Calculated properties

r2SCAN predicts that monoclinic Cd3SbI3 (space group Pm) has an atomic volume of 41.7 Å³/atom. PBE gives orthorhombic AgTlOF2 (space group Pnma) a heat of formation of -1.08 eV per atom. PBE predicts that monoclinic LiB2F7 (space group P21) has a crystal density of 2.25 g/cm³, a decomposition energy (negative if stable) of 22 meV/atom and a cohesive energy of 5.11 eV per atom. r2SCAN+rVV10 gives orthorhombic TiAg2Se3 (space group Cmc21) an atomic volume of 24.3 Å³/atom. r2SCAN gives orthorhombic Rh2ErCa2 (space group Immm) a heat of formation of -0.54 eV per atom. r2SCAN predicts that K2SnAs2S6 (space group P-3) has a magnetization M of 0.00 μ_B/atom. r2SCAN+U gives K2NiF4-type rubidium tetrafluoromanganate(II) a crystal density of 4.03 g/cm³ and a decomposition energy (negative if stable) of -4 meV/atom. In the lab, it shows a density of 3.987 g/cm³ (K2NiF4 type, X-ray density). r2SCAN predicts that orthorhombic Ru3Nb2TiAs3 (space group Imm2) has a magnetization M of 0.00 μ_B/atom.